Compound, Space group, Case, Method, Remark, Result
Mo3MnAl2, P4mm, -, MACE-MPA-0 (machine-learned potential), -, mean atomic volume 14.6 A^3/atom
(11-20)-oriented HfWN2 surface, P-6m2, 7.3 Å film, PET-OMat-S (machine-learned potential), -, γ_surf 1.99 J/m²
yttrium nickel borocarbide (YNi2B2C), I4/mmm, "(100) facet, 3.5 Å film", GGA-PBE, -, work function φ 4.30 eV
ordered Hf0.25Ti0.25Zr0.5O2, C222, "Y_Zr, 1 in 6", GGA-PBEsol, -, net spin magnetization integrated over the cell 1 μB; largest atomic spin magnetic moment 0.336 μB
silicon carbide (SiC), P63/mmc, "(10-10) facet, 7.4 Å film", WC, -, electronic DOS in a window of about ±0.2 eV centered on the Fermi energy 0.420 states/eV per atom
(001)-oriented TaNb2C3 surface, Immm, 4.8 Å film, GGA-PBE, -, γ_surf 3.10 J/m²
willemite-II silicon nitride, -, "C_N, 1 in 16", PBE+D3, -, net spin magnetization integrated over the cell 0.999 μB; largest atomic spin magnetic moment 0.345 μB
titanium(IV) sulfide (TiS2), P-3m1, "Ti_i[0], 27-atom cell", r2SCAN+rVV10, -, electronic DOS in a window of about ±0.4 eV centered on the Fermi energy 0.363 states/eV per atom
Ta2PdSe6, C2/m, -, PET-OMat-S (machine-learned potential), doubtful: it includes the strain energy of another functional's geometry, E_form -0.68 eV/atom
Be4CuAl, Cm, "Vac_Be[0] (12-fold site), under -4.5% of biaxial strain in the (110) plane, 36-atom cell, from the pure elements", GGA-PBE, -, E_form 0.24 eV
NbV3O8, Cmmm, "Va_O[0] (site 3 of 3), 24-atom cell, from the pure elements", GGA-PBEsol, -, E_form 4.44 eV
(111)-oriented beta-tungsten surface, -, 6.9 Å film, r²SCAN, -, electronic DOS in a window of about ±0.2 eV centered on the Fermi energy 0.901 states/eV per atom